Calculated properties

At the r2SCAN+rVV10 level, O adatom defect on a suspended 1T-ZrS2 monolayer (remark: the same atoms are lower as another defect; such values missed their lab check) shows a (+/0) level relative to the valence band maximum of -0.02 eV, a (+/0) level's depth below the conduction band minimum of 1.55 eV, an ε(+1/0) vs. vacuum of -6.82 eV, a (0/2−) level relative to the valence band maximum of 1.71 eV, a (0/2−) level's depth below the conduction band minimum of -0.17 eV and an ε(0/-2) vs. vacuum of -5.09 eV.
At the DFT-r2SCAN level, Se on Si's site in diamond cubic Si [Fd-3m] (net spin 0 μB at charge +2 and 1 μB at charge +1) (remark: this method missed its lab check) shows a (2+/+) level relative to the valence band maximum of 0.21 eV and a (2+/+) level's depth below the conduction band minimum of 0.56 eV. In the lab, Si (Fd-3m) shows a defect level below the conduction band of 307 meV (for Se, substitutional double donor, neutral state D0 (0/+)) and a defect level below the conduction band of 306.6 meV (for Se, double donor, first donor level (0/+), optical ionization).
At the HSE06 + a hydrogenic model with r2SCAN's band mass level, an Al interstitial (Al_i) in zincblende CdS [F-43m] (remark: a lower state may be missing; this method missed its lab check) shows a (3+/2+) level relative to the valence band maximum of 1.86 eV, a (3+/2+) level's depth below the conduction band minimum of 0.25 eV, a (2+/+) level relative to the valence band maximum of 2.00 eV and a (2+/+) level's depth below the conduction band minimum of 0.11 eV.
At the r2SCAN+rVV10 level, free-standing 2H-MoS2 monolayer containing Sn_Mo beside V_S (remark: such values missed their lab check) shows a (+/0) level relative to the valence band maximum of 0.09 eV, a (+/0) level's depth below the conduction band minimum of 1.68 eV, an ε(+1/0) vs. vacuum of -6.07 eV, a (0/−) level relative to the valence band maximum of 0.97 eV, a (0/−) level's depth below the conduction band minimum of 0.80 eV and an ε(0/-1) vs. vacuum of -5.19 eV.
At the r2SCAN with HSE06 band edges level, substitutional Sb on the Zr site (SbZr) in baddeleyite (ZrO2) (remark: the host's gap may be too narrow; this method missed its lab check) shows a (+/−) level relative to the valence band maximum of 3.17 eV and a (+/−) level's depth below the conduction band minimum of 2.04 eV.
According to r2SCAN with HSE06 band edges, substitutional Ni on the Ge site (NiGe) in zincblende GeSi (remark: less sure for a partly filled d or f shell; this method missed its lab check) has a (0/−) level relative to the valence band maximum of 0.51 eV and a (0/−) level's depth below the conduction band minimum of 0.59 eV.
According to DFT-HSE06, a vacancy on the O sublattice (VO) in A-type La2O3 (O site in a shell of 4 La, mean radius 2.39 Å, charge states -1 and -2 with net moments of 1 μB and 2 μB respectively, the -1 state being metastable) (remark: one charge is never the lowest (negative U); the spin is unsure) has a (−/2−) level relative to the valence band maximum of 4.80 eV and a (−/2−) level's depth below the conduction band minimum of 0.44 eV.
According to DFT-HSE06, Zn on Ce's site in ceria (CeO2) [Fm-3m] (remark: r2SCAN misplaces the host's 4f levels; a charge may not be stable; the host's gap may be too narrow) has a (+/0) level relative to the valence band maximum of 1.46 eV and a (+/0) level's depth below the conduction band minimum of 2.17 eV.